Calculated properties

When Zn$_3$STe$_2$ (C222) is calculated with HSE06@PBE, the calculated band-gap energy is 2.00 eV.
We ran PBE+D3(BJ) on Sn$_4$SSe$_7$ (Pm) and found that its density of states within about 0.4 eV of the Fermi energy is 0.227 states/eV per atom.
We ran DFT (LDA) on thallium bismuth selenide (TlBiSe$_2$) (R$\bar{3}$m) (constrained to the TlBiS$_2$ lattice) and found that its softest optical mode frequency at q = 0 (negative if unstable) is 66.66 1/cm.
When Sc$_5$AlN$_6$ (R32) is calculated with DFT-r2SCAN, the average volume per atom is 12.9 Å³ per atom.
When an ultrathin sheet of yttrium oxychloride (YOCl) is calculated with DFT-PBEsol, the EA is 2.30 eV.
We ran DFT-r2SCAN on thallium arsenic selenide (Tl$_3$AsSe$_3$) (R3m) and found that its CBM effective mass is 0.34 m_e.
We ran DFT-PBEsol on sodium lanthanum titanate (NaLaTi$_2$O$_6$) (P4/mmm) (remark: doubtful) and found that its directional harmonic mean hole mass ⟨1/m$_h$*⟩⁻¹ is 1.216 m_e.
When magnesium phosphide (Mg$_3$P$_2$) (P$\bar{3}$m1) is calculated with DFT-PBEsol, the E$_{form}$ is -0.65 eV/atom. As measured, Mg3P2 (Ia-3) has a formation enthalpy of -464 kJ/mol (298 K).
When WRuIr2O8 (Pmmm) is calculated with SevenNet-l3i5 (machine-learned potential), the modulus of rigidity (Hill average) is 80.80 GPa and the E$_{Hill}$ is 217.6 GPa.
When Fe3Co2Mn (P4/mmm) (on the lattice of Fe3Co2Pt) is calculated with DFT (LDA), the magnetization M is 2.36 μB/atom.
When Al$_4$PAs$_3$ (Amm2) ((001) biaxial strain, ε = +2.25%) is calculated with DFT-PBE, the first-shell Al bond distance (max.) is 2.506 angstrom and the strain perpendicular to the (001) plane is -2.194 %.
We ran PET-OMAD-S (machine-learned potential) on ScRh$_6$C$_2$Te$_2$ (Pm) and found that its modulus of rigidity (Hill average) is 30.17 GPa, its E$_{Hill}$ is 84.42 GPa, its Hill-averaged Poisson ratio is 0.399, its longitudinal acoustic velocity (polycrystalline average) is 4.376 km/s, its polycrystalline transverse sound velocity is 1.792 km/s and its Debye temperature (elastic) is 244.2 K.